DFT results

compound, space group, case, theory, remark, result
PtLi2Cu4, I4/mmm, -, r²SCAN+SOC, -, density of states N(E) averaged over approximately E_F ± 0.2 eV 0.262 states/eV per atom
Ru2PtGa4, I4/mmm, -, r²SCAN, -, density of states N(E) averaged over approximately E_F ± 0.2 eV 0.403 states/eV per atom
ScZn2Sb, I4/mmm, lattice fixed to that of ScAu2Sb, mBEEF, -, density of states N(E) averaged over approximately E_F ± 0.2 eV 0.667 states/eV per atom; average v_F 5.858 10⁵ m/s
RuPt2, P-3m1, -, WC, -, density of states N(E) averaged over approximately E_F ± 0.2 eV 1.289 states/eV per atom; average v_F 4.061 10⁵ m/s
CaZrIr2, P4/mmm, -, r²SCAN+rVV10, doubtful, density of states N(E) averaged over approximately E_F ± 0.2 eV 0.368 states/eV per atom; average v_F 5.593 10⁵ m/s
HfVTi2N4, I4/mmm, -, LDA, not the ground state; doubtful, density of states N(E) averaged over approximately E_F ± 0.2 eV 0.570 states/eV per atom
Ti5WSb2, P-4m2, -, LDA, "doubtful: the average over energy may be far from the value at the Fermi level itself, and can even change the other way", density of states N(E) averaged over approximately E_F ± 0.2 eV 1.445 states/eV per atom
V2Au, C2/m, -2.4% [001] uniaxial strain, r²SCAN+SOC, -, density of states N(E) averaged over approximately E_F ± 0.2 eV 0.959 states/eV per atom; total energy per atom referenced to zero strain 2.893 meV per atom; tension-positive uniaxial stress -2.579 GPa